DFT results

MnFe2Ni (#99), Cu substituting for Ni, substituted fraction x = 1/9
functional: DFT-r2SCAN
remark: doubtful: it includes the strain energy of another functional's geometry
energy of substitution: 0.53 eV

La2PTe (#160), neutral P vacancy, 28-atom simulation cell
functional: DFT-HSE06
N(E) within ~0.4 eV of E_F: 0.468 states/eV per atom

InWO4F (#12), P substituting for O (site 1 of 3), substituted fraction x = 1/16
functional: DFT-PBEsol
net spin magnetic moment per cell: 1 μB
highest spin magnetic moment among all atomic sites: 0.436 μB

La2Rh3ZnP4 (#115), In substituting for Zn, substituted fraction x = 1/4
functional: DFT-r2SCAN
N(E) within ~0.4 eV of E_F: 0.342 states/eV per atom

Fr3OI(10-10) (#194), 7.0 Å thick layer
functional: DFT-HSE06
calculated electronic band gap: 2.40 eV

KLuO2(11-20) (#166), 5.0 Å thick layer
functional: DFT-HSE06
specific surface energy: 1.37 J/m2

AlNb2W5 (#6)
functional: LAK
N(E) within ~0.4 eV of E_F: 0.570 states/eV per atom

SrCuBiSe3(010) (#11), 6.1 Å thick layer
functional: DFT-HSE06
mean nearest-neighbour (NN) spacing: 2.616 Å
separation of the film's two opposite outermost atomic planes: 4.740 Å
minimum nearest-neighbour distance: 2.380 Å

InAl3As2Sb2 (#156)
functional: DFT-r2SCAN
calculated E_gap (HOMO-LUMO): 0.192 eV

CrIr(110) (#123), 16.8 Å thick layer
functional: DFT-PBEsol
remark: doubtful
spin polarization near E_F: 6.48 %
highest spin magnetic moment among all atomic sites: 2.086 μB

Cs2HgF6 (Fm-3m)
functional: r²SCAN+SOC
remark: doubtful: the cells may be in different spin or electronic states, so their differences needn't come from the stated change
N(E) within ~0.2 eV of E_F: 1.131 states/eV per atom

InSiTe3 (#162), Ru substituting for In, substituted fraction x = 1/6
functional: DFT-HSE06
calculated maximum gap around the Fermi energy: 0.697 eV
calculated E_gap (HOMO-LUMO): 0.000 eV

LaTi2Rh2(100) (#139), 6.4 Å thick layer
functional: DFT-PBEsol
vacuum work function: 3.74 eV

V2WRh (P4/mmm), (110) surface, 8.6 Å film
functional: vdW-DF2
N(E) within ~0.2 eV of E_F: 1.042 states/eV per atom

Pb6SSe2Te3 (#1), Sb substituting for Te (site 2 of 3), substituted fraction x = 1/6
functional: DFT-HSE06
calculated maximum gap around the Fermi energy: 0.468 eV
calculated E_gap (HOMO-LUMO): 0.000 eV

Ta4SnC2As (P-6m2), (11-20) surface, 4.9 Å film
functional: HISS
remark: doubtful: it includes the strain energy of another functional's geometry
specific surface energy: 2.33 J/m2

HfNbMnCo (F-43m), neutral O interstitial, 32-atom cell
functional: DFT-PBEsol
largest displacement magnitude among host-lattice atoms: 0.361 Å

GaAl2C (P63/mmc), (10-10) surface, 10.6 Å film
functional: DFT-PBEsol
vacuum work function: 4.15 eV

WMoSi2 (#99), Hf substituting for Mo, substituted fraction x = 1/8
functional: DFT-r2SCAN
a: 3.193 Å
cell length c: 5.547 Å
average distance from the dopant site to its 14 nearest neighbors: 2.870 Å
relative change in volume per atom: 1.306 %

ScZnSn (#62)
functional: vdW-DF2
N(E) within ~0.4 eV of E_F: 0.558 states/eV per atom

AlB2-type NbB2, Cu substituting for Nb, substituted fraction x = 1/8
functional: DFT (LDA)
N(E) within ~0.4 eV of E_F: 0.295 states/eV per atom

GaNbO4 (P2/c), (010) surface, 16.7 Å film
functional: DFT-PBEsol
electron affinity: 4.55 eV

Mg3Zn2(100) (#71), 4.4 Å thick layer
functional: DFT-r2SCAN
specific surface energy: 0.86 J/m2

ZrIrSi (Pnma), (100) surface, 9.8 Å film
functional: HISS+SOC
calculated electronic band gap: 0.00 eV
measured: bulk ZrIrSi (C37 (Co2Si type), Pnma): band gap = 0 eV (a metal, no gap)

HfZr2Au2NiAl3 (Amm2)
functional: HSEsol
N(E) within ~0.4 eV of E_F: 0.304 states/eV per atom

Ti4TaRu5(110) (#123), 4.3 Å thick layer
functional: r²SCAN+SOC
specific surface energy: 2.51 J/m2

anti-post-perovskite V3PN
functional: HISS
calculated electronic band gap: 0.00 eV
measured: band gap = 0 eV (filled Re3B type, a metal, no gap)

CaMgN12 (#22)
functional: DFT-r2SCAN
electron effective mass: 0.79 m₀

Pd5Si (#63), neutral interstitial O atom, Pd-rich environment, 36 atoms per supercell
functional: MACE-MPA-0 (machine-learned potential)
defect formation energy: 0.49 eV

Ti5Ge (C2/m), Ta substituting for Ti (site 1 of 3), 1 in 30
functional: optB88-vdW
remark: doubtful: it includes the strain energy of another functional's geometry
energy of substitution: 0.59 eV

Mg5Ni(101) (#123), 9.0 Å thick layer
functional: DFT-HSE06
calculated electronic band gap: 0.00 eV

RbKLiAs (#11)
functional: DFT-PBEsol
a: 6.340 Å
cell parameter along the b axis: 6.004 Å
cell length c: 6.751 Å
mass density: 2.743 g/cm^3
mean nearest-neighbour (NN) spacing: 2.957 Å
angle β between the conventional lattice vectors a and c: 103.5 degrees